Calculated properties

Task: estimate the LAK result for YIrGe (No. 62) (r2SCAN structure, axes b < a < c).
Answer: G/A (ballistic) across (001) 0.218 ×10¹⁵ S/m², G/A (ballistic) across (100) 0.200 ×10¹⁵ S/m², G/A (ballistic) across (010) 0.272 ×10¹⁵ S/m², G/A (ballistic) across (110) 0.257 ×10¹⁵ S/m², G/A (ballistic) across (101) 0.216 ×10¹⁵ S/m² and G/A (ballistic) across (011) 0.281 ×10¹⁵ S/m²

Q: What does r2SCAN with spin–orbit coupling give for L10 NiZn (remark: not checked against measurements)?
A: The G/A (ballistic) across (001) is 1.05 ×10¹⁵ S/m², the G/A (ballistic) across (100) is 0.681 ×10¹⁵ S/m², the G/A (ballistic) across (110) is 0.591 ×10¹⁵ S/m², the G/A (ballistic) across (101) is 0.779 ×10¹⁵ S/m², the G/A (ballistic) across (111) is 0.730 ×10¹⁵ S/m² and the average Sharvin conductance per unit area over all plane orientations is 0.763 ×10¹⁵ S/m².

Q: What does LAK give for K3Au5In (No. 74) (r2SCAN structure, axes a < c < b)?
A: The G/A (ballistic) across (001) is 0.156 ×10¹⁵ S/m², the G/A (ballistic) across (100) is 0.236 ×10¹⁵ S/m², the G/A (ballistic) across (010) is 0.160 ×10¹⁵ S/m², the G/A (ballistic) across (110) is 0.236 ×10¹⁵ S/m², the G/A (ballistic) across (101) is 0.211 ×10¹⁵ S/m² and the G/A (ballistic) across (011) is 0.157 ×10¹⁵ S/m².

Task: estimate the HSE06 result for Ta3B4 (No. 71) (r2SCAN structure, axes a < b < c).
Answer: G/A (ballistic) across (111) 0.712 ×10¹⁵ S/m²

Q: What does LAK give for NbNiAs2 (No. 62) (r2SCAN structure, axes b < a < c)?
A: The G/A (ballistic) across (111) is 0.322 ×10¹⁵ S/m².

Q: What does HSE06 give for TaPt2 (Cmcm) (r2SCAN structure, axes c < b < a)?
A: The G/A (ballistic) across (111) is 0.452 ×10¹⁵ S/m².

Task: estimate the HSE06 result for HfNiGe (Pnma) (r2SCAN structure, axes b < a < c) (remark: its Fermi surface is small, so slight doping could change this greatly).
Answer: G/A (ballistic) across (001) 0.0405 ×10¹⁵ S/m², G/A (ballistic) across (100) 0.0312 ×10¹⁵ S/m², G/A (ballistic) across (010) 0.0626 ×10¹⁵ S/m², G/A (ballistic) across (110) 0.0576 ×10¹⁵ S/m², G/A (ballistic) across (101) 0.0391 ×10¹⁵ S/m² and G/A (ballistic) across (011) 0.0594 ×10¹⁵ S/m²

Q: What does HSE06 give for Cr3Si-type Mo3Os (r2SCAN structure)?
A: The G/A (ballistic) across (001) is 0.821 ×10¹⁵ S/m², the G/A (ballistic) across (110) is 0.860 ×10¹⁵ S/m² and the G/A (ballistic) across (111) is 0.888 ×10¹⁵ S/m².